Computed values

## bixbyite indium(III) oxide (space group Ia-3, #206), Mo substituting for In paired with Mg substituting for In, charge +1, spin 1/2, on the In site with 6 O at a mean 2.18 Å and the In site with 6 O at a mean 2.19 Å, about C1 symmetry, nucleus: In with 6 O at 2.11 to 2.43 Å, 3.41 Å from the atom with the most spin
hybrid DFT (HSE06) results
remark: the isotropic part lacks core polarization
smallest-magnitude principal value of the ¹¹⁵In hyperfine tensor: 35.6 MHz
intermediate-magnitude principal value of the ¹¹⁵In hyperfine tensor: 35.7 MHz
¹¹⁵In HFC tensor principal value of greatest magnitude: 37.4 MHz

## zinc blende indium(III) phosphide (space group F-43m, #216), interstitial H atom paired with N substituting for P, charge 0, spin 1/2, about C3v symmetry, nucleus: In with 4 P at 2.55 to 2.56 Å, 4.07 Å from the atom with the most spin, mean of 3 alike
hybrid DFT (HSE06) results
remark: the isotropic part lacks core polarization
smallest-magnitude principal value of the ¹¹⁵In hyperfine tensor: 152 MHz
intermediate-magnitude principal value of the ¹¹⁵In hyperfine tensor: 154 MHz
¹¹⁵In HFC tensor principal value of greatest magnitude: 173 MHz